According to r²SCANh, N3Sc2Y [#164] has a formation energy from the elements of -2.07 eV/atom.